hcp hafnium; r2SCAN; elastic constant C11 192 GPa; elastic constant C12 72.5 GPa; elastic constant C13 65.5 GPa; elastic constant C33 204 GPa; elastic constant C44 61.0 GPa; vs experiment: C11 = 189.1 GPa (hcp, single crystal, 73 K, contains 4.1 mass% Zr), C12 = 77.2 GPa (single crystal, 298 K), C13 = 66.1 GPa (single crystal, 298 K), C33 = 203.5 GPa (hcp, single crystal, 73 K, contains 4.1 mass% Zr), C44 = 55.7 GPa (hexagonal, single crystal, 293 K)
TmMoO₄Br (P-1, no. 2); r2SCAN; elastic constant C11 104 GPa; elastic constant C12 26.9 GPa; elastic constant C13 39.9 GPa; elastic constant C22 140 GPa; elastic constant C23 26.7 GPa; elastic constant C33 123 GPa
orthorhombic LuFeO₃; r²SCAN+U; elastic constant C44 83.4 GPa; elastic constant C55 86.6 GPa; elastic constant C66 118 GPa
MgTa₂Pd₉ (I4/mmm, no. 139); r2SCAN; elastic constant C11 255 GPa; elastic constant C12 163 GPa; elastic constant C13 148 GPa; elastic constant C33 243 GPa; elastic constant C44 92.9 GPa; elastic constant C66 110 GPa